Simulation summary

Calculations on a substitutional Fe impurity at the Co site (13-fold site) in ScTi$_2$Co$_3$ in P4/mmm, #123 (1 in 12) with DFT-r2SCAN (remark: doubtful) yield a N(E) within ~0.4 eV of E$_F$ of 0.434 states/eV per atom, a spin polarization around the Fermi energy of 58.98 %, a total spin moment m$_s$ of the cell of 7.355 Bohr magnetons and a largest local spin magnetic moment μ$_{spin}$ of 1.385 Bohr magnetons.